Calculated properties

compound & space group & case & method & result \\
\hline
Mg$_{3}$PdCu$_{8}$ & P$\bar{4}$m2 & neutral vacant Mg site (Va$_{\mathrm{Mg}}$) (next to 12 Cu, 2 Mg and 2 Pd), supercell of 24 atoms & DFT (PBEsol) & mean outward shift of the defect site's first shell of neighbours -0.017 Å; largest shift of a host atom 0.180 Å \\
In2PBr & Pmn21 & (100) surface, 8.3 Å film & DFT (PBEsol) & ionization potential 4.97 eV \\